transition-state theory on ωB97M-V//r2SCAN+rVV10 run on amorphous SiO2 surface of 4.1 OH/nm² carrying the O-MoOCl3* product of the MoOCl4 step O-H* + MoOCl4 → O-MoOCl3* + HCl, reaction MoOCl3* + H2 → MoHCl3(OH)*, in-plane cell area 1.45 nm², pressure of the gas 10 Pa (remark: not checked against measurements; one patch of a glass that a learned potential made; the slab has a lower form; with estimated vibrations) finished: log10 of the first-order rate constant for reaction of the adsorbed species, in s⁻¹, at 250 °C = -13.2
transition-state theory on HSE06-D3(BJ)//r2SCAN+rVV10 run on non-crystalline Si3N4 with 4.3 surface NH2 and 4.3 surface NH per square nanometer, reaction [C6H4N3]* + Hf(NMe2)4 → NMe2* + [C6H4N3]Hf(NMe2)3 (Hf(NMe2)4 = tetrakis(dimethylamido)hafnium) at a full inhibitor layer of benzotriazole (bound by benzotriazole + NH2* → C6H4N3* + NH3; 3.4 per nm²), less one molecule per cell,, in-plane cell area 1.16 nm², pressure of the gas 10 Pa (remark: not checked against measurements; from a constrained structure, not a true saddle; its edge-sharing tetrahedra may be unusually reactive; one patch of a glass that a learned potential made; the slab has a lower form; the top may be a constrained point on the way into the layer; with estimated vibrations) finished: log10 of the first-order rate constant for reaction of the adsorbed species, in s⁻¹, at 250 °C = -10.2